DFT results

## mercury indium selenide HgIn2Se4 (I-42m)
r²SCAN+rVV10 results
net magnetic moment μ: 0.00 μB per atom

## potassium cadmium telluride K2Cd3Te4 (P-3m1), (01-11) facet
r²SCAN+rVV10 results
E_surf: 0.32 J m-2

## lead titanium oxide PbTi3O7 (P21/m)
r2SCAN meta-GGA results
shear elastic modulus: 73 GPa
tensile modulus: 189 GPa

## As1 C4 Hf1 Ta2 V2 (P63/mmc)
r2SCAN meta-GGA results
density ρ: 10.89 g/cm3
energy relative to competing phases: -11 meV atom⁻¹
cohesive energy: 7.26 eV/atom
DOS at EF: 0.24 per eV per atom

## Cs11 O13 Sb3 (P1)
r2SCAN meta-GGA results
volume: 28.0 Å^3/atom

## Se33S4 (C2)
r²SCAN+rVV10 results
net magnetic moment μ: 0.00 μB per atom

## sodium magnesium tin selenide Na2MgSnSe4 (I-42m)
DFT (PBEsol) results
shear elastic modulus: 11 GPa
tensile modulus: 28 GPa

## Al6 In8 P16 Si1 Zn1 (P-4)
r²SCAN+rVV10 results
E_f: -0.48 eV/atom